Computed values

La3Sn(111) surface (No. 221), La3Sn-terminated, with La3Sn beneath by DFT-r2SCAN => Sn surface-atom displacement along the outward normal, referenced to the slab center -0.10 Å, La surface-atom displacement along the outward normal, referenced to the slab center 0.01 Å
BaBiO(BO3) (No. 62), (101) slab, terminated by 2 O, with O beneath by DFT-r2SCAN => O surface-atom displacement along the outward normal, referenced to the slab center -0.14 Å
Cs3HgCl5 (Pnma), (001) surface, ending in Cl over Cs by r2SCAN+rVV10 => Cl surface-atom displacement along the outward normal, referenced to the slab center -0.02 Å
Bi2SnTe4(10-17) surface (No. 166), Te-terminated, with Bi2SnTe2 beneath by r2SCAN+rVV10 => Te surface-atom displacement along the outward normal, referenced to the slab center -0.05 Å